Task: estimate the r2SCAN meta-GGA result for Ca8Au2Zn (Cm).
Answer: resistivity × MFP, worst axis 39.9 ×10⁻¹⁶ Ω m²

Task: estimate the r2SCAN meta-GGA result for Os2 Si2 Y1 (I4/mmm).
Answer: resistivity × MFP, worst axis 14.2 ×10⁻¹⁶ Ω m²

Task: estimate the r2SCAN meta-GGA result for Pt2 Ta1 Ti5 (P-4m2).
Answer: resistivity × MFP, worst axis 16.3 ×10⁻¹⁶ Ω m²

Q: What does r2SCAN meta-GGA give for V4GaGeN2 (P-6m2)?
A: The resistivity × MFP, worst axis is 34.4 ×10⁻¹⁶ Ω m² and the transport spin polarisation is -14 %.

Task: estimate the r2SCAN meta-GGA result for Al6 Ca1 Fe6 (Immm).
Answer: resistivity × MFP, worst axis 29.7 ×10⁻¹⁶ Ω m² and transport spin polarisation 50 %

Task: estimate the r2SCAN meta-GGA result for Rh5 Sc1 Zn4 (P4/mmm).
Answer: resistivity × MFP, worst axis 13.8 ×10⁻¹⁶ Ω m²

Q: What does r2SCAN meta-GGA give for Ag1 In3 Mg12 (P4/mmm)?
A: The resistivity × MFP, worst axis is 15.8 ×10⁻¹⁶ Ω m².

Q: What does r2SCAN+rVV10 give for Pd1 Se5 Ta1 (Cmcm)?
A: The resistivity × MFP, worst axis is 639 ×10⁻¹⁶ Ω m².

Task: estimate the r2SCAN meta-GGA result for Ag2 Ba1 La1 (P21/m).
Answer: resistivity × MFP, worst axis 29.0 ×10⁻¹⁶ Ω m²

Task: estimate the r2SCAN+rVV10 result for Ca4 N1 Sb2 (I4/mmm).
Answer: resistivity × MFP, worst axis 46.2 ×10⁻¹⁶ Ω m²

Q: What does r2SCAN meta-GGA give for Ca2 Mg1 Pt3 Zn4 (P-4m2)?
A: The resistivity × MFP, worst axis is 23.0 ×10⁻¹⁶ Ω m².

Task: estimate the r2SCAN meta-GGA result for Ag6 Al6 Sr1 (Immm).
Answer: resistivity × MFP, worst axis 20.6 ×10⁻¹⁶ Ω m²

Task: estimate the r2SCAN meta-GGA result for Am2 Co1 Ra1 S5 (I4/mcm).
Answer: resistivity × MFP, worst axis 127 ×10⁻¹⁶ Ω m² and transport spin polarisation 100 %

Q: What does r2SCAN meta-GGA give for C2 Cs2 K1 O6 (C2/m)?
A: The resistivity × MFP, worst axis is 174 ×10⁻¹⁶ Ω m² and the transport spin polarisation is -100 %.

Q: What does r2SCAN meta-GGA give for CaPdZn2Ga (Imm2)?
A: The resistivity × MFP, worst axis is 14.8 ×10⁻¹⁶ Ω m².

Q: What does r2SCAN meta-GGA give for Sc2TaC3 (C2/m)?
A: The resistivity × MFP, worst axis is 13.3 ×10⁻¹⁶ Ω m².

Task: estimate the r2SCAN meta-GGA result for As2 La1 Ni5 (Immm).
Answer: resistivity × MFP, worst axis 16.1 ×10⁻¹⁶ Ω m² and transport spin polarisation 41 %

Task: estimate the r2SCAN meta-GGA result for Ru2 Sn7 Sr3 (Cmmm).
Answer: resistivity × MFP, worst axis 46.0 ×10⁻¹⁶ Ω m²

Q: What does r2SCAN meta-GGA give for Ca2 Mn1 Si2 (C2/m)?
A: The resistivity × MFP, worst axis is 180 ×10⁻¹⁶ Ω m².

Task: estimate the r2SCAN meta-GGA result for Au1 Cu4 Si1 (Imma).
Answer: resistivity × MFP, worst axis 12.6 ×10⁻¹⁶ Ω m²

Task: estimate the r2SCAN meta-GGA result for Co1 Rh1 V2 (P4/mmm).
Answer: resistivity × MFP, worst axis 12.3 ×10⁻¹⁶ Ω m²

Task: estimate the r2SCAN meta-GGA result for CaCu (P21/m).
Answer: resistivity × MFP, worst axis 26.7 ×10⁻¹⁶ Ω m²

Q: What does r2SCAN meta-GGA give for Mg3PtAg2 (P4/mmm)?
A: The resistivity × MFP, worst axis is 12.8 ×10⁻¹⁶ Ω m².

Q: What does r2SCAN meta-GGA give for Al3 La2 Pd4 Sn1 (P-4m2)?
A: The resistivity × MFP, worst axis is 33.5 ×10⁻¹⁶ Ω m².